Calculated properties

We ran PBEsol+DMFT on monoclinic Sc2FeRu3C2P2 (Cm, no. 8) and found that its maximum long-time d-shell magnetic moment in the paramagnetic phase is 0.207 μ_B, its maximum instantaneous local moment of a d shell is 1.713 μ_B and its quasi-particle mass in units of the bare band mass is 1.153.
We ran PBEsol+DMFT on a film, in (100) orientation, of MnPd2Ga (~8 Å slab cut parallel to {110} of the tetragonal parent structure, with Al occupying the outermost Ga sites) and found that its maximum long-time d-shell magnetic moment in the paramagnetic phase is 4.097 μ_B and its maximum instantaneous local moment of a d shell is 4.156 μ_B.